Computed values

## bare Ir(111) slab, surface Ir atom (bonded to 9 Ir, and to W of the adsorbate; 0.3 Å above the adsorbate-free surface's top heavy atom) beside the adsorbed product of the step WF6 → WF5* + F*, adsorbed at a surface density of 0.98 × 10¹⁴ per cm²
r2SCAN ΔSCF on r2SCAN+rVV10 geometries results
remark: its lab check passed, but had no case like this; the product may have lower forms
binding energy of the Ir 4f7/2 photoemission line (zero at the Fermi level, calibrated using one measured line): 60.68 eV
Ir 4f7/2 CLS relative to the substrate component: -0.13 eV
initial-state part of BE(Ir 4f7/2) − BE(substrate Ir 4f7/2): -0.46 eV
screening component of the substrate-referenced iridium 4f7/2 binding-energy shift: 0.33 eV